B3LYP-D4/C-PCM with no outer waters predicts that [VO<sub>2</sub>(C<sub>2</sub>H<sub>4</sub>O<sub>2</sub>)(H<sub>2</sub>O)<sub>3</sub>]+ (solvent: water) (distorted octahedral, singlet, ligand bound by 1 carboxyl O, protonated at carboxyl O; ligand, in any protonation state: acetate) has a bond length from V to the ligand's carboxyl O of 2.263 Å, a shortest bond length from V to oxo of 1.595 Å, a longest bond length from V to oxo of 1.622 Å, a shortest bond length from V to water of 2.050 Å and a longest bond length from V to water of 2.203 Å.